Simulation summary

According to PBEsol on r²SCAN geometries, beryllium diffusion via vacancies in TiSi (titanium monosilicide) (space group #62) (on the Si site, paired with a V_Si, axes b < c < a, rich limits from the pure elements or spontaneous vacancy formation, competing phases ignored) (remark: the same calculation in r2SCAN missed its lab check; diffusion in real samples may be far faster) has an activation energy for diffusion including vacancy formation in the titanium-rich limit of 4.08 eV and an activation energy for diffusion including vacancy formation in the silicon-rich limit of 5.79 eV. At the HSE06+rVV10 on r²SCAN+rVV10 geometries level, free-standing monolayer 1H-MoS$_{2}$ at 6% biaxial tension with two S vacancies, one in each face and as close as possible, plus one adsorbed In atom (remark: not checked against measurements; the saddle is unconfirmed; assumes that the spin changes freely; leaving the opening costs more) shows a permeation barrier across the sheet, referenced to the landing site of 0.16 eV and an E$_{b}$ for penetration through the sheet, from the most stable site of 1.12 eV. At the DFT (PBEsol) level, Pca2₁ Hf$_{0.5}$Zr$_{0.5}$O$_{2}$ (polar-phase (011) in-plane lattice, ε$_{∥}$ = +1%, this phase in its lowest-energy epitaxial orientation, single quasirandom Hf$_{16}$Zr$_{16}$O$_{64}$ supercell) (remark: not checked against measurements) shows a smallest of the three pseudocubic lattice parameters of 5.035 Å, an intermediate-length cell edge in the pseudocubic setting of 5.064 Å and a longest cell edge in the pseudocubic setting of 5.295 Å. According to DFT (r2SCAN), an H atom (neighbours In at 1.86 Å (which has 4 O), In at 2.17 Å (4 O), In at 2.43 Å (4 O); nearest O at 2.88 and 3.04 Å) at an O vacancy holding one H (charge 0; as H on metal; the missing O was bonded to 3 In; nearest metals In at 2.1 Å, In at 2.1 Å, In at 2.2 Å, In at 3.1 Å and Zn at 3.5 Å) in amorphous indium zinc oxide with an atomic In:Zn ratio of 5:1 (remark: a learned potential made the glass; the structure isn't a minimum in HSE06; it may ionize in a larger cell; this form is never the stable one in HSE06) has a spin-up minus spin-down s-electron count in the atomic PAW sphere of 0.010 electrons.